DFT results

[HSE06 on r2SCAN geometries] a-InGaZnO (In:Ga:Zn = 10:1:1), H on metal at an O vacancy holding one H (charge -1; with two electrons trapped on metals) (remark: such values missed their lab check, which had only other elements; a learned potential made the glass; most sites may ionize in a larger cell; some sites aren't minima in HSE06; some sites include a lasting rearrangement of the glass; most sites are probably less stable than at charge +1): site-averaged ²H NMR quadrupolar coupling magnitude C_Q (23 sites) = 0.056 MHz, ²H nuclear quadrupole coupling constant C_Q (absolute value, minimum over 23 sites) = 0.035 MHz, ²H quadrupole coupling e²qQ/h (C_Q), largest magnitude among 23 sites = 0.085 MHz, ²H C_Q magnitude std. dev. (1σ, 23 sites) = 0.013 MHz, ²H quadrupole coupling constant magnitude C_Q averaged over the 5 sites where the ²H bonds to 1 In = 0.056 MHz, ²H quadrupole coupling constant magnitude C_Q averaged over the 12 sites where the ²H bonds to 2 In = 0.051 MHz
[LAK on r2SCAN geometries] a-InGaZnO (In:Ga:Zn = 3:2:1), H on metal at an O vacancy holding one H (charge +1) (remark: such values missed their lab check, which had only other elements; a learned potential made the glass; some sites include a lasting rearrangement of the glass): site-averaged ²H NMR quadrupolar coupling magnitude C_Q (25 sites) = 0.057 MHz, ²H nuclear quadrupole coupling constant C_Q (absolute value, minimum over 25 sites) = 0.021 MHz, ²H quadrupole coupling e²qQ/h (C_Q), largest magnitude among 25 sites = 0.093 MHz, ²H C_Q magnitude std. dev. (1σ, 25 sites) = 0.020 MHz, average absolute quadrupolar coupling constant C_Q of H-2, 3 sites bonded to 1 Ga and 1 Zn = 0.082 MHz, ²H quadrupole coupling constant magnitude C_Q averaged over the 7 sites where the ²H bonds to 2 In = 0.044 MHz
[HSE06 on r2SCAN geometries] low-density amorphous structure of InGaZnO₄ at 4.75 grams per cubic centimetre, H on metal at an O vacancy holding two H (charge 0) (remark: such values missed their lab check, which had only other elements; a learned potential made the glass; some sites include a lasting rearrangement of the glass): site-averaged ²H NMR quadrupolar coupling magnitude C_Q (20 sites) = 0.063 MHz, ²H nuclear quadrupole coupling constant C_Q (absolute value, minimum over 20 sites) = 0.031 MHz, ²H quadrupole coupling e²qQ/h (C_Q), largest magnitude among 20 sites = 0.097 MHz, ²H C_Q magnitude std. dev. (1σ, 20 sites) = 0.018 MHz, average absolute quadrupolar coupling constant C_Q of H-2, 5 sites bonded to 1 Ga and 1 Zn = 0.076 MHz, ²H quadrupole coupling constant magnitude C_Q averaged over the 3 sites where the ²H bonds to 2 In = 0.053 MHz
[LAK on r2SCAN geometries] a-InGaO (In:Ga = 1:2), H on metal at interstitial H (charge -1) (remark: such values missed their lab check, which had only other elements; a learned potential made the glass; some sites include a lasting rearrangement of the glass; most sites probably have a lower form): ²H quadrupole coupling constant magnitude C_Q averaged over the 6 sites where the ²H bonds to 2 In = 0.063 MHz, average absolute quadrupolar coupling constant C_Q of H-2, 3 sites bonded to 2 In and 1 Ga = 0.044 MHz, average absolute quadrupolar coupling constant C_Q of H-2, 10 sites bonded to 1 In and 1 Ga = 0.062 MHz
[HSE06 on r2SCAN geometries] amorphous form of In₂O₃, hydroxyl's H at interstitial H (charge +1) (remark: such values missed their lab check, which had only other elements; a learned potential made the glass; some sites aren't minima in HSE06; some sites include a lasting rearrangement of the glass): site-averaged ²H NMR quadrupolar coupling magnitude C_Q (29 sites) = 0.239 MHz, ²H nuclear quadrupole coupling constant C_Q (absolute value, minimum over 29 sites) = 0.107 MHz, ²H quadrupole coupling e²qQ/h (C_Q), largest magnitude among 29 sites = 0.299 MHz, ²H C_Q magnitude std. dev. (1σ, 29 sites) = 0.047 MHz, average absolute quadrupolar coupling constant C_Q of H-2, 6 sites with its O bonded to 2 In = 0.234 MHz, average absolute quadrupolar coupling constant C_Q of H-2, 22 sites with its O bonded to 3 In = 0.238 MHz
[LAK on r2SCAN geometries] a-GaZnO (Ga:Zn = 1:2), H on metal at an O vacancy holding one H (charge -1; with two electrons trapped on metals) (remark: such values missed their lab check, which had only other elements; a learned potential made the glass; some sites may ionize in a larger cell; some sites include a lasting rearrangement of the glass; most sites are probably less stable than at charge +1): ²H quadrupole coupling constant magnitude C_Q averaged over the 3 sites where the ²H bonds to 1 Zn = 0.073 MHz, ²H quadrupole coupling constant magnitude C_Q averaged over the 9 sites where the ²H bonds to 2 Zn = 0.058 MHz
[HSE06 on r2SCAN geometries] a-GaZnO (Ga:Zn = 1:5), H on metal at interstitial H (charge -1) (remark: such values missed their lab check, which had only other elements; a learned potential made the glass; some sites include a lasting rearrangement of the glass; most sites probably have a lower form): site-averaged ²H NMR quadrupolar coupling magnitude C_Q (27 sites) = 0.065 MHz, ²H nuclear quadrupole coupling constant C_Q (absolute value, minimum over 27 sites) = 0.038 MHz, ²H quadrupole coupling e²qQ/h (C_Q), largest magnitude among 27 sites = 0.097 MHz, ²H C_Q magnitude std. dev. (1σ, 27 sites) = 0.017 MHz, ²H quadrupole coupling constant magnitude C_Q averaged over the 18 sites where the ²H bonds to 2 Zn = 0.065 MHz, ²H quadrupole coupling constant magnitude C_Q averaged over the 4 sites where the ²H bonds to 3 Zn = 0.057 MHz
[HSE06 on r2SCAN geometries] a-InGaZnO (In:Ga:Zn = 1:2:1), H on metal at interstitial H (charge -1) (remark: such values missed their lab check, which had only other elements; a learned potential made the glass; most sites include a lasting rearrangement of the glass; most sites probably have a lower form): site-averaged ²H NMR quadrupolar coupling magnitude C_Q (31 sites) = 0.067 MHz, ²H nuclear quadrupole coupling constant C_Q (absolute value, minimum over 31 sites) = 0.032 MHz, ²H quadrupole coupling e²qQ/h (C_Q), largest magnitude among 31 sites = 0.105 MHz, ²H C_Q magnitude std. dev. (1σ, 31 sites) = 0.016 MHz, ²H quadrupole coupling constant magnitude C_Q averaged over the 7 sites where the ²H bonds to 1 Ga = 0.075 MHz, average absolute quadrupolar coupling constant C_Q of H-2, 11 sites bonded to 1 Ga and 1 Zn = 0.063 MHz